rSCAN run on Nb2TiMo (P4/mmm, No. 123) finished: DOS near E_F (about ±0.2 eV) = 1.273 states/eV per atom, average Fermi velocity = 3.974 10⁵ m/s
vdW-DF3-opt1 run on Zr2MoGe2 (P4/mbm), +2% biaxial strain in the (100) plane (remark: doubtful: the k-mesh, or the interpolation on it, may be too coarse) finished: DOS near E_F (about ±0.2 eV) = 0.336 states/eV per atom
TPSS run on CoPt4Ni3 (I4/mmm, No. 139), P = 3 GPa finished: DOS near E_F (about ±0.2 eV) = 1.210 states/eV per atom, spin polarization ratio near the Fermi energy = -59.43 %, largest single-site spin moment (m_max) = 1.926 Bohr magnetons
WC run on Pd5PbP (P4/mmm, No. 123) finished: DOS near E_F (about ±0.2 eV) = 0.406 states/eV per atom